LaFeCoGe₂ (space group I-4m2, no. 119) was studied in r2SCAN, where its density equals 7.40 g/cm³.
Within r2SCAN, monoclinic Ba$_3$RhO$_6$ (space group No. 12) is found to have a density of 6.08 g/cm³.
Within r2SCAN, CuAl (space group Pm-3m) (remark: elastically unstable) is found to have a density of 5.82 g/cm³. Experimentally, CuAl (body-centered orthorhombic) has a density of 5.13 g/cm³.
Within r2SCAN, cubic Mg$_{13}$Al$_{14}$ (space group No. 229) is found to have a density of 2.24 g/cm³.
Within r²SCAN+rVV10, rhombohedral Rb$_3$Y$_3$PuS$_8$ (space group No. 166) is found to have a density of 3.95 g/cm³.
SrCaPdO3 (space group Imm2) was studied in r2SCAN, where its density equals 5.54 g/cm³.
BaLa2Co (space group R-3m) was studied in r2SCAN (remark: elastically unstable), where its density equals 5.22 g/cm³.
monoclinic Ca$_4$NiGa (space group No. 15) was studied in r2SCAN, where its density equals 2.75 g/cm³.
Within r²SCAN+U, Sr2La3CoFe4O15 (space group R3m) is found to have a density of 6.41 g/cm³.
Within r²SCAN+U, monoclinic RbMnHP$_3$O$_{10}$ (space group No. 15) is found to have a density of 2.97 g/cm³.
Within r2SCAN, tetragonal NdCuOTe (space group No. 129) is found to have a density of 7.35 g/cm³.
Within r²SCAN+U, rhombohedral La$_2$MgMnO$_6$ (space group No. 148) is found to have a density of 6.45 g/cm³.
orthorhombic VSi$_2$O$_6$ (space group No. 61) was studied in r²SCAN+U, where its density equals 3.32 g/cm³.
Within r2SCAN, Ti6Mn5Pt (space group Immm) is found to have a density of 7.62 g/cm³.
Within r2SCAN, PbBiO(AsO4) (space group C2/m) is found to have a density of 7.87 g/cm³.
tetragonal Hf$_4$PtGa (space group No. 124) was studied in r2SCAN, where its density equals 13.7 g/cm³.
Within r²SCAN+U, orthorhombic SrCaMnTiO$_6$ (space group No. 28) is found to have a density of 4.86 g/cm³.
Within r2SCAN, monoclinic AgIrF$_5$ (space group No. 15) is found to have a density of 6.26 g/cm³.
orthorhombic La$_2$CuSnS$_5$ (space group No. 36) was studied in r2SCAN, where its density equals 5.21 g/cm³.
Within r²SCAN+rVV10, orthorhombic C$_8$H$_6$CdCl$_2$N$_4$ (space group No. 63) is found to have a density of 2.26 g/cm³.
Within r2SCAN, tetragonal La$_2$Pd$_3$PtSb$_4$ (space group No. 115) is found to have a density of 9.24 g/cm³.
orthorhombic GaCr$_2$V$_2$Se$_8$ (space group No. 44) was studied in r2SCAN, where its density equals 5.41 g/cm³.
rhombohedral Sc$_3$Rh$_4$Sn (space group No. 166) was studied in r2SCAN (remark: elastically unstable), where its density equals 8.38 g/cm³.
Within r2SCAN, rhombohedral MgAgAu$_4$Zn$_2$ (space group No. 166) is found to have a density of 13.2 g/cm³.